8-layer MoSe2 with AbA BcB CaC AbA BcB CaC AbA BcB stacking, site order: bottom to top, uppercase = anion | optB86b-vdW (remark: not checked against measurements) | spacing between the facing atomic planes of layers 7 and 8 (from the bottom): 3.167 Å
an 8-layer stack of BN in Ab Bc Ca Ab Bc Ca Ab Bc stacking, sites lettered from the bottom, anions in capitals | rev-vdW-DF2 (remark: not checked against measurements) | spacing between the facing atomic planes of layers 7 and 8 (from the bottom): 3.272 Å